DFT results

Formula; Space group; lab value; Theory; Result
RbMoRe2As3; P21/m; -; PBEsol, at 300 K with vibrations; V(300 K) from PBEsol including phonons 24.39 Å³/atom
MnNaO4; P3121, trigonal; -; PBE; "density 1.59 g/cm^3; energy above the convex hull of competing phases 28 meV atom⁻¹; cohesive energy per atom 4.38 eV per atom"
TiZnF6; R-3, rhombohedral; -; r2SCAN; mean atomic volume 12.9 Å³/atom
BaLaMgSbO6; P21/m; -; r2SCAN; net magnetization 0.00 μB per atom
Be2Cu2Ca3P4; P-3m1, trigonal; -; HSE06; calculated band gap 0.35 eV
VMnKF6; Imma, orthorhombic; -; r2SCAN+U; net magnetization 0.00 μB per atom
Sn2AuLi2; I41/amd, tetragonal; -; r2SCAN; enthalpy of formation -0.47 eV per atom
PdGeF6; R-3, rhombohedral; -; HSE06; calculated band gap 4.26 eV
RbCuCr2O8; C2/m; -; r2SCAN; mean atomic volume 15.1 Å³/atom
MnFe2O6H3; Pmn21, orthorhombic; -; r2SCAN+U; enthalpy of formation -1.53 eV per atom
NiFe2Ti; F-43m, cubic; -; r2SCAN; net magnetization 1.34 μB per atom
Ni2EuAs2; I4/mmm, tetragonal; -; r2SCAN; "G 43.3 GPa; Young's modulus of elasticity 111 GPa"
SrN; C2/m, monoclinic; -; r2SCAN+rVV10; mean atomic volume 21.0 Å³/atom
RhY3; Pnma, orthorhombic; -; r2SCAN; "maximum on-site magnetic moment 0.05 μ_B; Js 0.06 T; magnitude of the spin polarization at the Fermi level 5 %; energy change from FM to the most stable non-FM ordering 8 meV per magnetic atom"
KGdCuI5; C2/c; -; r2SCAN; enthalpy of formation -1.25 eV per atom
Bi2Ca2Ba; P-3m1, trigonal; -; r2SCAN+rVV10; net magnetization 0.00 μB per atom
Ti3Pd3AlSi2; P-62m; -; r2SCAN; net magnetization 0.00 μB per atom
Ta3C2N; P3m1, trigonal; -; r2SCAN; mean atomic volume 11.0 Å³/atom
CdCu2Nd2; Cmmm, orthorhombic; -; r2SCAN; mean atomic volume 23.0 Å³/atom
CsKPt; P63/mmc; -; r2SCAN+rVV10; bulk modulus B0 21 GPa
TlAuBr3; I4/mmm; -; HSEsol; net magnetization 0.00 μB per atom
Pb2Rb2TeSe2; C2/c, monoclinic; -; r2SCAN+rVV10; enthalpy of formation -0.86 eV per atom
Fe2Ca3O5I2; I4/mmm, tetragonal; -; r2SCAN; mean atomic volume 17.7 Å³/atom
AlCuLi4Se4; Pmmn, orthorhombic; -; r2SCAN+rVV10; enthalpy of formation -1.12 eV per atom
CdKCsO2; P21/c, monoclinic; -; r2SCAN; "density 4.95 g/cm^3; energy above the convex hull of competing phases -3 meV atom⁻¹; cohesive energy per atom 2.93 eV per atom"
Ba3AsI3; Pmmm, orthorhombic; -; the RPA on the volume (on PBEsol's orbitals); RPA equilibrium volume 45.48 Å³/atom
MgPuO2(OH)4·2H2O; I4, tetragonal; -; HSE06; "maximum on-site magnetic moment 1.65 μ_B; Js 0.15 T; energy change from FM to the most stable non-FM ordering 0.0 meV per magnetic atom"
Zr3Se4S2; C2/m, monoclinic; -; r2SCAN; net magnetization 0.00 μB per atom
IrFe2MnO8; P2, monoclinic; -; r2SCAN; "density 6.86 g/cm^3; energy above the convex hull of competing phases 30 meV atom⁻¹; cohesive energy per atom 4.95 eV per atom; DOS at the Fermi level 0.30 per eV per atom"
Sn9Si16O30S20; P-1, triclinic; -; r2SCAN+rVV10; enthalpy of formation -2.00 eV per atom
RhCuRb2Cl6; Fm-3m, cubic; -; r2SCAN+rVV10; mean atomic volume 22.7 Å³/atom
MgTe; P42/mnm, tetragonal; "MgTe (phase not stated): cohesive energy = 132 kcal/mol (four-coordinate structure); MgTe (wurtzite, P63mc): density = 3.85 g/cm³"; r2SCAN+rVV10; "density 3.63 g/cm^3; energy above the convex hull of competing phases 38 meV atom⁻¹; cohesive energy per atom 3.15 eV per atom"